Computed values

the GaB2P3 (100) surface (No. 44) (8.4-Å-thick slab) was studied in DFT (r2SCAN), where its electron affinity equals 4.78 eV.
Within DFT (r2SCAN), the Sc2Ta3C4 (001) surface (No. 12) (20.6-Å-thick slab) is found to have a work function of 2.63 eV.
W substituting for Zn in wurtzite ZnSe (P63mc) (1 in 18) was studied in DFT-PBEsol (remark: doubtful: the moment doesn't fit the electron count, so bands are partly filled on this k-mesh), where its net spin moment of the cell equals 3.75 μB and its largest spin moment on one atom equals 2.017 μB.
Within hybrid DFT (HSE06), a neutral vacant aluminum site (11-fold site) in HfCoAl5 (No. 123) (28 atoms per supercell) is found to have a density of states within about 0.4 eV of the Fermi level of 0.264 states/eV per atom.
Substitutional cerium on the titanium site in rutile titania (No. 136) (1 out of 8) was studied in DFT-PBEsol, where its substitution energy equals 0.20 eV.
Hf7NbRh2Zn2 (P4mm) (middle pair) was studied in DFT (r2SCAN), where its density of states within about 0.4 eV of the Fermi level equals 0.604 states/eV per atom.
Within HISS, the α-rubidium telluride (010) surface (No. 62) (11.0-Å-thick slab) is found to have a calculated smallest direct gap of 2.422 eV.
the Cd3ZnSTe3 (11-20) surface (No. 160) (11.0-Å-thick slab) was studied in optPBE-vdW (remark: doubtful: it includes the strain energy of another functional's geometry), where its surface energy equals 0.31 J/m2.
Mg2SeIBr (C2/m) was studied in MS0 (remark: doubtful: it includes the strain energy of another functional's geometry), where its energy of mixing from Mg2SeI2 and Mg2SeBr2 in the P-3m1 structure equals -1.058 meV/atom.
La substituting for Hf (8-fold site) in Hf5Ge3 (P63/mcm) (1 in 20) was studied in hybrid DFT (HSE06) (remark: doubtful), where its substitution energy equals 2.17 eV.
Within mBEEF, the Mg2Hf2Ti (110) surface (No. 139) (8.5-Å-thick slab) (remark: doubtful: it includes the strain energy of another functional's geometry) is found to have a surface energy of 1.50 J/m2.
Within DFT (r2SCAN), neutral antisite gallium on the nitrogen sublattice in Zr4GaPN2 (No. 187) (32 atoms per supercell) is found to have a density of states within about 0.4 eV of the Fermi level of 0.281 states/eV per atom.